Calculated properties

PBEsol gives 8H-ZnS [No. 186] an electron effective mass of 0.17 m_e. Experimentally, ZnS (hexagonal (C6v)) has an electron mass of 0.28 m_e (single crystal).

PBEsol predicts that CuIn<sub>3</sub>As<sub>2</sub>Se<sub>2</sub> [No. 115] has an elastic constant C44 of 31.58 GPa, a Poisson's ratio (Hill average) of 0.323, a longitudinal speed of sound in a polycrystal of 3.989 km/s, a transverse speed of sound in a polycrystal of 2.041 km/s and an elastic Debye temperature of 229.2 K.

PET-OMat-S (machine-learned potential) predicts that ordered In<sub>0.5</sub>Ga<sub>0.5</sub>P [No. 156] (-0.75% isotropic strain within the (0001) plane) has an energy relative to the unstrained cell of 1.333 meV/atom and a mean in-plane stress, positive in tension of -1.173 GPa.

CHGNet 0.3.0 (machine-learned potential) gives Li<sub>4</sub>CrFe<sub>3</sub>O<sub>8</sub> [No. 10] (-0.8% isotropic strain within the (001) plane) an energy relative to the unstrained cell of 0.939 meV/atom and a mean in-plane stress, positive in tension of -1.985 GPa.